As8GaO32Sc7 (space group C2/m), neutral O vacancy, O-rich by r2SCAN meta-GGA → defect formation energy 2.27 eV
Li2Mg9HfW4O24 (space group R3), neutral O vacancy, O-rich by r²SCAN+U → defect formation energy 5.90 eV
27H-silicon carbide (space group P3m1), neutral Si vacancy, Si-rich by r2SCAN meta-GGA → defect formation energy 4.98 eV
Mg2Ni3Pt (space group R-3m), neutral Mg vacancy, Mg-rich by r2SCAN meta-GGA → defect formation energy 2.28 eV
Li2O6TeTi (space group Pnn2), neutral O vacancy, O-rich by r2SCAN meta-GGA → defect formation energy 2.49 eV
Y5Ni2Au3Pb5 (space group Imm2), neutral Pb vacancy, Pb-rich by r2SCAN meta-GGA → defect formation energy 2.59 eV
Ba9O24Sb2V4 (space group P-3m1), neutral O vacancy, O-rich by r2SCAN meta-GGA → defect formation energy 1.98 eV
monoclinic indium tantalate, neutral O vacancy, O-rich by r2SCAN meta-GGA → defect formation energy 5.11 eV
As2O7W (space group P213), neutral O vacancy, O-rich by r²SCAN+U → defect formation energy 0.61 eV
AgIn2O4 (space group Fd-3m), neutral O vacancy, O-rich by r2SCAN meta-GGA → defect formation energy 0.78 eV
Ac2S7Si2 (space group P21/c), neutral Si vacancy, Si-rich by r2SCAN meta-GGA → defect formation energy 3.64 eV
Ge2PtSe6 (space group C2/m), neutral Se vacancy, Se-rich by r²SCAN+D4 → defect formation energy 1.33 eV
Y2FeOs3Si4 (space group P-4m2), neutral Y vacancy, Y-rich by r2SCAN meta-GGA → defect formation energy 4.88 eV
Hf6N8Sc (space group Fm-3m), neutral N vacancy, N-rich by r2SCAN meta-GGA → defect formation energy 3.84 eV
Ba2O6ScW (space group Fm-3m), neutral O vacancy, O-rich by r2SCAN meta-GGA → defect formation energy 6.56 eV
O6TaTi2 (space group C2/m), neutral O vacancy, O-rich by r²SCAN+U → defect formation energy 6.25 eV